{"compound": "OsNiLi4O6", "space_group": "C2", "method": "r2SCAN+U", "calculated least direct gap [eV]": 0.10, "calculated band gap with spin-orbit coupling [eV]": 0.00}
{"compound": "CrNiTlCl6", "space_group": "P312", "method": "hybrid DFT (HSE06)", "calculated least direct gap [eV]": 3.41, "calculated band gap with spin-orbit coupling [eV]": 3.34}
{"compound": "MnSb2S4", "space_group": "C2/m", "method": "hybrid DFT (HSE06)", "calculated least direct gap [eV]": 1.81, "calculated band gap with spin-orbit coupling [eV]": 1.66, "expt.": "MnSb2S4 (phase not stated): band gap 1.0 eV (600 to 750 K, thermal gap, electrical conductivity)"}
{"compound": "VCuCl4", "space_group": "P2/m", "method": "hybrid DFT (HSE06)", "calculated least direct gap [eV]": 0.33}
{"compound": "CoLa7Cl12", "space_group": "R-3", "method": "hybrid DFT (HSE06)", "calculated least direct gap [eV]": 0.62, "calculated band gap with spin-orbit coupling [eV]": 0.57, "calculated least direct gap with spin-orbit coupling [eV]": 0.61}
{"compound": "C15H22O3", "space_group": "P1", "method": "hybrid DFT (HSE06)", "calculated least direct gap [eV]": 4.92, "calculated band gap with spin-orbit coupling [eV]": 4.88}
{"compound": "BiAl(BO3)2", "space_group": "C2", "method": "hybrid DFT (HSE06)", "calculated least direct gap [eV]": 6.03, "calculated band gap with spin-orbit coupling [eV]": 5.18, "calculated least direct gap with spin-orbit coupling [eV]": 5.37}
{"compound": "AgHg2Br6", "space_group": "C2/c", "method": "r2SCAN+rVV10", "calculated least direct gap [eV]": 0.40, "calculated band gap with spin-orbit coupling [eV]": 0.36}
{"compound": "V4BaO8", "space_group": "C2/m", "method": "hybrid DFT (HSE06)", "calculated least direct gap [eV]": 1.69}
{"compound": "NbVO4", "space_group": "P21/c", "method": "hybrid DFT (HSE06)", "calculated least direct gap [eV]": 2.61}
{"compound": "ThRa6O8", "space_group": "Fm-3m", "method": "DFT (r2SCAN)", "calculated least direct gap [eV]": 2.71, "calculated band gap with spin-orbit coupling [eV]": 2.55}
{"compound": "YBaF5", "space_group": "C2/c", "method": "hybrid DFT (HSE06)", "calculated least direct gap [eV]": 8.50, "calculated band gap with spin-orbit coupling [eV]": 8.47}
{"compound": "RuCuBr6", "space_group": "C2/m", "method": "hybrid DFT (HSE06)", "calculated least direct gap [eV]": 1.44}
{"compound": "Cs2TiF6", "space_group": "Fm-3m", "method": "hybrid DFT (HSE06)", "calculated least direct gap [eV]": 7.35, "calculated band gap with spin-orbit coupling [eV]": 7.33}
{"compound": "HgTeCl", "space_group": "C2/m", "method": "hybrid DFT (HSE06)", "calculated least direct gap [eV]": 1.55, "calculated band gap with spin-orbit coupling [eV]": 1.24, "calculated least direct gap with spin-orbit coupling [eV]": 1.53}
{"compound": "BaSe2", "space_group": "C2/m", "method": "hybrid DFT (HSE06)", "calculated least direct gap [eV]": 1.46, "calculated band gap with spin-orbit coupling [eV]": 1.45}
{"compound": "Rb3CeB2O6", "space_group": "P-3m1", "method": "hybrid DFT (HSE06)", "calculated least direct gap [eV]": 2.82}
{"compound": "YInSnBr6", "space_group": "P312", "method": "r2SCAN+rVV10", "calculated least direct gap [eV]": 3.10, "calculated band gap with spin-orbit coupling [eV]": 2.86}
{"compound": "Bi2TaO5F", "space_group": "Pca21", "method": "hybrid DFT (HSE06)", "calculated least direct gap [eV]": 3.96, "calculated band gap with spin-orbit coupling [eV]": 3.37, "calculated least direct gap with spin-orbit coupling [eV]": 3.37}
{"compound": "PuInO4", "space_group": "Cmmm", "method": "hybrid DFT (HSE06)", "calculated least direct gap [eV]": 2.52}
{"compound": "OsNi2Na3O6", "space_group": "C2/m", "method": "hybrid DFT (HSE06)", "calculated least direct gap [eV]": 2.57}
{"compound": "C14H10HgN6S2", "space_group": "C2/c", "method": "hybrid DFT (HSE06)", "calculated least direct gap [eV]": 3.22, "calculated band gap with spin-orbit coupling [eV]": 3.17, "calculated least direct gap with spin-orbit coupling [eV]": 3.21}
{"compound": "CdSb2S4", "space_group": "C2/m", "method": "hybrid DFT (HSE06)", "calculated least direct gap [eV]": 2.11, "calculated band gap with spin-orbit coupling [eV]": 1.87, "calculated least direct gap with spin-orbit coupling [eV]": 2.08}
{"compound": "YbLiFr2Cl6", "space_group": "Fm-3m", "method": "hybrid DFT (HSE06)", "calculated least direct gap [eV]": 3.50}